{"formula": "orthorhombic MgSiO3", "sg": "Pna2_1", "xc": "r2SCAN shifted to the HSE06 gap", "E_onset (direct absorption, α = 1/μm) [eV]": 7.18, "calculated energy difference ΔE (absorption onset minus band gap) [eV]": 0.42, "E_onset (direct absorption, α = 10/μm) [eV]": 8.20, "direct absorption coefficient at 589 nm [per μm]": 0.00, "η_max of an ideal 0.5 μm thick solar cell (direct transitions only) [%]": 0.0}
{"formula": "trigonal Ti2Pb2Cs2O7", "sg": "P-3m1", "xc": "r2SCAN shifted to the HSE06 gap", "E_onset (direct absorption, α = 1/μm) [eV]": 4.70, "calculated energy difference ΔE (absorption onset minus band gap) [eV]": 0.28, "E_onset (direct absorption, α = 10/μm) [eV]": 4.76, "direct absorption coefficient at 589 nm [per μm]": 0.00, "η_max of an ideal 0.5 μm thick solar cell (direct transitions only) [%]": 0.0}
{"formula": "AcH2At", "sg": "P-3m1", "xc": "r2SCAN+rVV10 shifted to the HSE06 gap", "E_onset (direct absorption, α = 1/μm) [eV]": 3.74, "calculated energy difference ΔE (absorption onset minus band gap) [eV]": 0.56, "E_onset (direct absorption, α = 10/μm) [eV]": 4.03, "direct absorption coefficient at 589 nm [per μm]": 0.00, "η_max of an ideal 0.5 μm thick solar cell (direct transitions only) [%]": 0.4}
{"formula": "orthorhombic CaK2CsBr5", "sg": "Immm", "xc": "r2SCAN+rVV10 shifted to the HSE06 gap", "E_onset (direct absorption, α = 1/μm) [eV]": 5.46, "calculated energy difference ΔE (absorption onset minus band gap) [eV]": 0.24, "E_onset (direct absorption, α = 10/μm) [eV]": 6.35, "direct absorption coefficient at 589 nm [per μm]": 0.00, "η_max of an ideal 0.5 μm thick solar cell (direct transitions only) [%]": 0.0}